Q: What does r2SCAN+rVV10 shifted to the HSE06 gap give for CsYSiS4 (P21)?
A: The long-wavelength index of refraction is 2.13, the high-frequency dielectric constant is 4.54, the real refractive index (589 nm) is 2.20, the double refraction at long wavelengths is 0.063, the birefringence value (Δn) at λ = 589 nm is 0.077 and the Abbe coefficient is 22.